Calculated properties

Calculations on a surface Si atom (bonded to 3 Si, and to Cl of the adsorbate; 0.6 Å below the adsorbate-free surface's top heavy atom; one of 2 alike) beside intact adsorbed HfCl4 on bare Si(100) slab with p(2×2) dimer buckling (coverage 0.85 per nm²) with r²SCAN ΔSCF on r²SCAN+rVV10 geometries (remark: its lab check passed, but had no case like this; at best metastable, as a reacted form is lower) yield a core-level Si 2p3/2 binding energy (from the vacuum level of the adsorbate-free surface, calibrated to one measured line) of 105.03 eV, a core-level Si 2p3/2 binding-energy shift (relative to the substrate's own line) of 0.78 eV, an initial-state part of the Si 2p3/2 shift (relative to the substrate's own line) of 0.71 eV and a final-state (screening) part of the Si 2p3/2 shift (relative to the substrate's own line) of 0.07 eV.

Calculations on a Si atom (in C4H11O3Si; bonded to 3 O, and to O of the surface) of the adsorbed product of the step O-Si(OEt)3* + H2O → O-Si(OH)(OEt)2* + EtOH (earlier: Si(OEt)4 binds at O-H and loses OEt as EtOH) on amorphous SiO2 with 4.1 OH per nm² (coverage 0.69 per nm²) with HSE06 ΔSCF on r²SCAN+rVV10 geometries (remark: its lab check passed, but had no case like this; one small patch, and a learned potential made the glass; the surface is metastable, as it has a lower form; the product may have lower forms) yield a core-level Si 2p3/2 binding energy (from the vacuum level of the adsorbate-free surface, calibrated to one measured line) of 108.21 eV and a core-level Si 2p3/2 binding-energy shift (relative to the substrate's own line) of -0.70 eV.